At the r²SCAN+rVV10 level, a (001)-oriented surface of ThHfO4 (thorium hafnium oxide) [I41/a] shows a surface energy γ of 1.56 J/m2.
At the r²SCAN level, Hf3Ta3Sn2C4 [P-3m1] shows a shear elastic modulus of 100 GPa and an elastic modulus (E) of 256 GPa.
According to r²SCAN+rVV10, In2Ta3S6 [R32] has a volume of 21.5 Å³/atom.
At the r²SCAN level, a hydrogen interstitial in MgGaAlO4 (magnesium gallium aluminum oxide) [Imma] shows a binding energy of a single interstitial H atom of -3.06 eV, an effective volume of one added hydrogen atom of 2.9 Å³ and a change in total cell magnetisation on addition of one hydrogen atom of 1 μB.